Compound & Case & Functional & r(Si–Br) for the newly formed bond, product [angstrom] & r(Si–H) for the newly formed bond, product [angstrom] \\
\hline
Si(100)-(2×1), with one OH and one H on each dimer, and every OH on the same side of the row & etch step (*Si)2(*SiH)Si(OH) + HBr(g) → (*Si)2SiBr(OH) + *SiH2 (HBr breaking the Si-Si dimer bond), 1.18 nm² cell & r2SCAN+rVV10 & 2.26 & 1.48 \\